compound & case & method & remark & ΔW$_{sep}$ per solute atom (Rice-Wang), solute on the Cu fracture surface, negative for embrittlement [eV] \\
\hline
Ni at the coincidence interface of Cu(111) with Ta-terminated WC-type TaN(0001) & one solute atom per 0.66 nm², matched at 4:3 surface cells, rotated by 30°, TaN strained by -0.6% and -0.6% & GGA-PBEsol & the same calculation in r2SCAN missed its lab check; an idealized interface, with no sites tried inside the TaN; the conductor would break within itself first & 0.33 \\